Calculated properties

orthorhombic B$_{3}$Nb$_{2}$ (Cmcm), r2SCAN-optimized geometry with lattice parameters c < a < b / LAK / ballistic conductance per area (across the (111) plane) 0.731 ×10¹⁵ S/m²
alpha-AsRh$_{2}$, relaxed using the r2SCAN functional / LAK / ballistic conductance per area (across the (001) plane) 0.749 ×10¹⁵ S/m² / ballistic conductance per area (across the (110) plane) 0.711 ×10¹⁵ S/m² / ballistic conductance per area (across the (111) plane) 0.724 ×10¹⁵ S/m²
La3Pt4Zn4 (Immm), r2SCAN structure, axes a < b < c / r2SCAN / ballistic conductance per area (across the (001) plane) 0.300 ×10¹⁵ S/m² / ballistic conductance per area (across the (100) plane) 0.489 ×10¹⁵ S/m² / ballistic conductance per area (across the (010) plane) 0.405 ×10¹⁵ S/m² / ballistic conductance per area (across the (110) plane) 0.486 ×10¹⁵ S/m² / ballistic conductance per area (across the (101) plane) 0.481 ×10¹⁵ S/m² / ballistic conductance per area (across the (011) plane) 0.382 ×10¹⁵ S/m²
LuAgSi (P-62m), r2SCAN structure / r2SCAN+SOC / ballistic conductance per area (across the (0001) plane) 0.120 ×10¹⁵ S/m² / ballistic conductance per area (across the (10-10) plane) 0.0757 ×10¹⁵ S/m² / ballistic conductance per area (across the (11-20) plane) 0.0736 ×10¹⁵ S/m² / ballistic conductance per area (across the (10-11) plane) 0.113 ×10¹⁵ S/m²
orthorhombic AsCV$_{3}$ (Cmcm), DFT-r2SCAN optimised structure, a$_{0}$ < c$_{0}$ < b$_{0}$ / LAK / ballistic conductance per area (across the (111) plane) 0.640 ×10¹⁵ S/m²
orthorhombic B$_{2}$IrV$_{2}$ (Pnnm), r2SCAN-optimized geometry with lattice parameters c < a < b / r2SCAN / ballistic conductance per area (across the (001) plane) 0.671 ×10¹⁵ S/m² / ballistic conductance per area (across the (100) plane) 0.436 ×10¹⁵ S/m² / ballistic conductance per area (across the (010) plane) 0.528 ×10¹⁵ S/m² / ballistic conductance per area (across the (110) plane) 0.458 ×10¹⁵ S/m² / ballistic conductance per area (across the (101) plane) 0.639 ×10¹⁵ S/m² / ballistic conductance per area (across the (011) plane) 0.663 ×10¹⁵ S/m²
hexagonal Be$_{2}$Hf (P6/mmm) / HSE06 (remark: not checked against measurements; the lattice has imaginary phonons at 295 K in one or more functionals) / ballistic conductance per area (across the (0001) plane) 0.892 ×10¹⁵ S/m² / ballistic conductance per area (across the (10-10) plane) 0.743 ×10¹⁵ S/m² / ballistic conductance per area (across the (11-20) plane) 0.758 ×10¹⁵ S/m² / ballistic conductance per area (across the (10-11) plane) 0.874 ×10¹⁵ S/m² / ballistic conductance per area (mean over all planes) 0.825 ×10¹⁵ S/m²
tetragonal Au$_{2}$BaSn$_{2}$ (P4/nmm), relaxed using the r2SCAN functional / HSE06 / ballistic conductance per area (across the (001) plane) 0.291 ×10¹⁵ S/m² / ballistic conductance per area (across the (100) plane) 0.538 ×10¹⁵ S/m² / ballistic conductance per area (across the (110) plane) 0.522 ×10¹⁵ S/m² / ballistic conductance per area (across the (101) plane) 0.519 ×10¹⁵ S/m² / ballistic conductance per area (across the (111) plane) 0.511 ×10¹⁵ S/m²
tetragonal CuGe$_{2}$Hf (P4/nmm), relaxed using the r2SCAN functional / HSE06 / ballistic conductance per area (across the (001) plane) 0.404 ×10¹⁵ S/m² / ballistic conductance per area (across the (100) plane) 0.621 ×10¹⁵ S/m² / ballistic conductance per area (across the (110) plane) 0.566 ×10¹⁵ S/m² / ballistic conductance per area (across the (101) plane) 0.602 ×10¹⁵ S/m² / ballistic conductance per area (across the (111) plane) 0.564 ×10¹⁵ S/m²
Ni3Ti-type Pd$_{3}$Zr, relaxed using the r2SCAN functional / r2SCAN+SOC / ballistic conductance per area (across the (0001) plane) 0.282 ×10¹⁵ S/m² / ballistic conductance per area (across the (10-10) plane) 0.199 ×10¹⁵ S/m² / ballistic conductance per area (across the (11-20) plane) 0.196 ×10¹⁵ S/m² / ballistic conductance per area (across the (10-11) plane) 0.210 ×10¹⁵ S/m²
La3In4Ge (I4/mcm), r2SCAN structure / LAK / ballistic conductance per area (across the (001) plane) 0.240 ×10¹⁵ S/m² / ballistic conductance per area (across the (100) plane) 0.254 ×10¹⁵ S/m² / ballistic conductance per area (across the (110) plane) 0.250 ×10¹⁵ S/m² / ballistic conductance per area (across the (101) plane) 0.252 ×10¹⁵ S/m² / ballistic conductance per area (across the (111) plane) 0.247 ×10¹⁵ S/m²
hexagonal Ca$_{5}$Pb$_{3}$ (P6$_{3}$/mcm), relaxed using the r2SCAN functional / r2SCAN+SOC / ballistic conductance per area (across the (0001) plane) 0.205 ×10¹⁵ S/m² / ballistic conductance per area (across the (10-10) plane) 0.115 ×10¹⁵ S/m² / ballistic conductance per area (across the (11-20) plane) 0.113 ×10¹⁵ S/m² / ballistic conductance per area (across the (10-11) plane) 0.178 ×10¹⁵ S/m²